Simulation summary

[a collision-limit estimate on CCSD(T)//PBE0-D3(BJ)] the gas-phase reaction Si(CH2SiMe3)Cl3 → SiCl3 + CH2SiMe3 (remark: not checked against measurements): log10 of an upper bound on the high-pressure rate constant in s⁻¹ at 200 °C = -23.3, log10 of an upper bound on the high-pressure rate constant in s⁻¹ at 300 °C = -15.7, log10 of an upper bound on the high-pressure rate constant in s⁻¹ at 400 °C = -10.3
[a collision-limit estimate on PBE0-D3(BJ)] gas-phase reaction BF3(OH2) → BF3 + H2O (remark: not checked against measurements): log10 of an upper bound on the high-pressure rate constant in s⁻¹ at 200 °C = 13.0
[a collision-limit estimate on ωB97M-V//PBE0-D3(BJ)] gas-phase reaction AuMe3(NH3) → AuMe3 + NH3 (remark: not checked against measurements): log10 of an upper bound on the high-pressure rate constant in s⁻¹ at 200 °C = 5.3, log10 of an upper bound on the high-pressure rate constant in s⁻¹ at 300 °C = 7.4, log10 of an upper bound on the high-pressure rate constant in s⁻¹ at 400 °C = 8.9
[a collision-limit estimate on PBE0-D3(BJ)] gas-phase reaction In(OEt) → In + OEt (remark: not checked against measurements; spin-orbit coupling is treated only roughly): log10 of an upper bound on the high-pressure rate constant in s⁻¹ at 200 °C = -18.3, log10 of an upper bound on the high-pressure rate constant in s⁻¹ at 300 °C = -12.2, log10 of an upper bound on the high-pressure rate constant in s⁻¹ at 400 °C = -7.9